1. C on O's site with added H near the interface of amorphous HfO2 on amorphous In3GaZn2O8, 2.5 Å into the amorphous In3GaZn2O8 from interface 1: r²SCAN (remark: one site in one model; the passivant doesn't stay bonded at the defect; its depth differs with its charge; this method missed its lab check) equilibrium O-H bond length, charge state +7 0.974 Å, ωe of the O-H stretch, charge state +7 3606 1/cm, anharmonic O-H stretch vibration wavenumber, q = +7 3407 1/cm, O-D stretch frequency in the harmonic approximation, charge state +7 2625 1/cm, anharmonic ν(O-D), q = +7 2520 1/cm
2. regular Si-Si bond with added H and OH near the interface of SiO2 on Si0.5Ge0.5(001) strained to Si, distance from interface 1 into the Si0.5Ge0.5: 1.6 Å: r²SCAN (remark: one site in one model; its depth differs with its charge; this method missed its lab check) equilibrium O-H bond length, charge state 0 0.972 Å, ωe of the O-H stretch, charge state 0 3517 1/cm, anharmonic O-H stretch vibration wavenumber, q = 0 3246 1/cm, O-D stretch frequency in the harmonic approximation, charge state 0 2560 1/cm, anharmonic ν(O-D), q = 0 2417 1/cm